Computed values

ordered Hf0.25Ti0.25Zr0.5O2 (space group C222) / PBE+U / formation energy referenced to the I-4m2 phases of HfZrO4 and TiZrO4 3.186 meV per atom